{"formula": "InSbSeTe2", "sg": "Cm", "xc": "r2SCAN+rVV10", "remark": "doubtful: it includes the strain energy of another functional's geometry", "heat of formation [eV/atom]": -0.3}
{"formula": "VNaK2O3", "sg": "P4_2/mnm", "xc": "PBE+U", "heat of formation [eV/atom]": -1.8}
{"formula": "Pb2Ni6Gd3", "sg": "Im-3m", "xc": "PBE+U", "heat of formation [eV/atom]": -0.2}
{"formula": "Cu2SbBr", "sg": "P3m1", "xc": "PBE+D3(BJ)", "heat of formation [eV/atom]": 0.0}
{"formula": "Hf3Si3N8", "sg": "P-6", "xc": "PBE", "remark": "doubtful: it includes the strain energy of another functional's geometry", "heat of formation [eV/atom]": -1.2}
{"formula": "AlCrSrO4", "sg": "C2", "xc": "PBE+U", "heat of formation [eV/atom]": -2.8}
{"formula": "IrNbSi", "sg": "Pnma", "xc": "PBEsol", "heat of formation [eV/atom]": -0.9}
{"formula": "TaMgO3", "sg": "Pm-3m", "xc": "PBEsol", "heat of formation [eV/atom]": -2.3}
{"formula": "Ag2NaPS4", "sg": "P-42_1m", "xc": "PBE+D4", "heat of formation [eV/atom]": -0.5}
{"formula": "Pb2SeTe", "sg": "R-3m", "xc": "r2SCAN", "remark": "doubtful: it includes the strain energy of another functional's geometry", "heat of formation [eV/atom]": -0.6}
{"formula": "CsCl-type MgLa", "xc": "AM05", "heat of formation [eV/atom]": -0.1, "measured": "formation enthalpy -5.7 kcal/mol (298 K)"}
{"formula": "Mg4ScY3", "sg": "Im-3m", "xc": "r2SCAN+SOC", "remark": "doubtful: it includes the strain energy of another functional's geometry", "heat of formation [eV/atom]": -0.1}